DFT-PBEsol gives calcite calcium carbonate (under 6 GPa pressure) a dilatation ΔV/V of -6.537 %.

DFT-PBEsol gives Sc3In2N5 (R-3m) (under 4 GPa pressure) a dilatation ΔV/V of -1.904 %.

DFT-PBEsol gives RhCo4Ni (P3m1) (under 4 GPa pressure) a dilatation ΔV/V of -1.602 %.

DFT-PBE gives InAlN2 (P3m1) (under 1.5 GPa pressure) a dilatation ΔV/V of -0.963 %.

DFT-r2SCAN predicts that CdSnO2 (P4/nmm) (at 6 GPa) has a dilatation ΔV/V of -8.300 %.

DFT-PBE gives 4H-carborundum (under 5 GPa pressure) a dilatation ΔV/V of -2.223 %.

DFT-PBEsol gives GeSi5N8 (I-4) (under 8 GPa pressure) a dilatation ΔV/V of -2.986 %.

DFT-PBE predicts that KYS2 (R-3m) (at 1 GPa) has a dilatation ΔV/V of -2.161 %.

DFT-PBEsol predicts that MgSnPbBr6 (P312) (at 6 GPa) has a dilatation ΔV/V of -12.69 %.

DFT-PBE gives Ag2Cu3NiSn2 (R3m) (at 4.5 GPa) a dilatation ΔV/V of -4.037 %.

DFT-PBEsol gives Ge5Si (P3m1) (under 1 GPa pressure) a dilatation ΔV/V of -1.305 %.

DFT-PBEsol predicts that SnRuAs2 (R3m) (at 2 GPa) has a dilatation ΔV/V of -2.544 %.

DFT-PBE predicts that PbMgSSe (R3m) (under 2 GPa pressure) has a dilatation ΔV/V of -4.684 %.

rev-vdW-DF2 predicts that Ga3B3N4P2 (P3m1) (under 6 GPa pressure) has a dilatation ΔV/V of -9.466 %.

PBE+D3(BJ) predicts that Sn2SSe3 (P3m1) (under 4.5 GPa pressure) has a dilatation ΔV/V of -9.421 %.

DFT-PBE gives BaCaTiNbO6 (P4mm) (under 5 GPa pressure) a dilatation ΔV/V of -2.828 %.